Computed values

r2SCAN gives Co in place of Cu at a Σ5 symmetric tilt grain boundary in FCC Cu (boundary plane (310), tilt axis [001]) (GB doped with 1 Co per 0.20 nm², tension along z (GB normal) at 0 K, ε$_{xx}$ = ε$_{yy}$ = 0, 40-site bicrystal, min. width 3.6 Å, inter-GB distance 12 Å, ε$_{zz}$ referred to the undoped bicrystal length, σ$_{zz}$ > 0 for tension) a σ$_{n}$ at ε = 0% of 1.0 GPa, a σ$_{n}$ at ε = 3% of 5.9 GPa, a σ$_{n}$ at ε = 6% of 10.2 GPa, a σ$_{n}$ at ε = 9% of 13.4 GPa, a σ$_{n}$ at ε = 12% of 15.7 GPa and a σ$_{n}$ at ε = 15% of 17.6 GPa.